When Sc₂CuAl (space group P4/mmm) is calculated with hybrid DFT (HSE06), the DOS near EF (about ±0.4 eV) is 0.488 states/eV per atom, the Voigt–Reuss–Hill shear modulus is 53.01 GPa, the Young's modulus (Voigt–Reuss–Hill average) is 131.6 GPa, the C11 is 133.4 GPa, the C12 is 51.51 GPa and the C13 is 67.62 GPa.
We ran HSE06+D3(BJ) on 2H-NbS₂ and found that its DOS near EF (about ±0.4 eV) is 0.628 states/eV per atom.
When a neutral Rh-on-Zr antisite in Zr4RhGa (space group I422) (24-atom cell) is calculated with DFT (r2SCAN), the DOS near EF (about ±0.4 eV) is 0.974 states/eV per atom.
We ran DFT-LDA on a neutral La vacancy defect (VLa) in CaLaN₄ (space group C2) (24-atom cell) and found that its DOS near EF (about ±0.4 eV) is 0.421 states/eV per atom.
We ran r²SCAN+SOC on a Pb-on-Si substitution (PbSi) in SrPt₂CuSi₂ (space group P-3m1) (1 in 8) and found that its DOS near EF (about ±0.4 eV) is 0.326 states/eV per atom.
When a neutral Cu vacancy defect (VCu) in theta-Al₂Cu (space group I4/mcm) (24-atom cell) is calculated with DFT (r2SCAN), the DOS near EF (about ±0.4 eV) is 0.342 states/eV per atom.
We ran DFT-LDA on Hf₂Ti₂Se₅Te₃ (space group Pm) and found that its DOS near EF (about ±0.4 eV) is 0.389 states/eV per atom.
When HfTa₂Ge₂ (space group P4/mbm) is calculated with DFT (r2SCAN), the DOS near EF (about ±0.4 eV) is 0.300 states/eV per atom, the Voigt–Reuss–Hill shear modulus is 108.4 GPa, the Young's modulus (Voigt–Reuss–Hill average) is 271.8 GPa, the C11 is 334.5 GPa, the C12 is 99.36 GPa and the C13 is 123.7 GPa.
When YPt₅Pd₂ (space group Pbam) is calculated with HISS, the DOS near EF (about ±0.4 eV) is 0.597 states/eV per atom.
When SrCaGa₄ (space group F-43m) is calculated with hybrid DFT (HSE06) (remark: doubtful), the DOS near EF (about ±0.4 eV) is 0.463 states/eV per atom.
When a neutral F interstitial (Fᵢ) in ZnNbF₆ (space group R-3) (32-atom cell) is calculated with r²SCAN+SOC (remark: doubtful: the average over energy may be far from the value at the Fermi level itself, and can even change the other way), the DOS near EF (about ±0.4 eV) is 0.772 states/eV per atom.
We ran hybrid DFT (HSE06) on TaAu₄ (space group C2/m) and found that its DOS near EF (about ±0.4 eV) is 0.504 states/eV per atom.
When neutral S on the Pd site (SPd) in PdAgS₄ (space group P2/c) (24-atom cell) is calculated with r²SCAN+SOC (remark: doubtful: the cell's symmetry or starting geometry may have kept it from a lower structure), the DOS near EF (about ±0.4 eV) is 0.481 states/eV per atom.
When neutral In on the As site (InAs) in In₂PAs (space group P3m1) (36-atom cell) is calculated with WC, the DOS near EF (about ±0.4 eV) is 0.352 states/eV per atom.
We ran r²SCAN+D3(BJ)-ATM+SOC on a neutral S vacancy defect (VS) (site 3 of 6) in HfNbPtS₆ (space group P3m1) (36-atom cell) and found that its DOS near EF (about ±0.4 eV) is 0.181 states/eV per atom.
We ran hybrid DFT (HSE06) on a neutral Mo vacancy defect (VMo) (site 3 of 4) in TaMo₃ (space group P4/mmm) (32-atom cell) and found that its DOS near EF (about ±0.4 eV) is 0.522 states/eV per atom.